First-principles data

formula & symmetry & method & result \\
\hline
cubic cobalt gallate & No. 227 & r2SCAN+U & E_f -2.0 eV atom⁻¹ \\
Pd2Sn & Pnma & r2SCAN & net spin moment 0.0 Bohr magnetons per atom \\
monoclinic Br1 F2 Na1 & No. 12 & HSE06 & computed smallest direct band-gap energy Eg,dir 3.60 eV \\
rhombohedral K2 O9 Sr8 & No. 166 & r2SCAN & E_f -2.7 eV atom⁻¹ \\
rhombohedral Cr1 Na1 Se2 & No. 166 & PBE & crystallographic density Dx 4.59 g/cm^3; ΔE vs. competing phases -50 meV atom⁻¹; cohesion energy 3.42 eV atom⁻¹ \\
orthorhombic Cr1 O8 V1 Y2 & No. 22 & r2SCAN+U & mean atomic volume 13 Å3/atom \\
orthorhombic F4 Hf1 O2 Zr1 & No. 44 & r2SCAN & mean atomic volume 13 Å3/atom \\
orthorhombic As1 Co2 La1 N1 & No. 63 & r2SCAN & crystallographic density Dx 7.85 g/cm^3; ΔE vs. competing phases 19 meV atom⁻¹; cohesion energy 4.95 eV atom⁻¹; density of states at the Fermi level 0.53 per eV per atom \\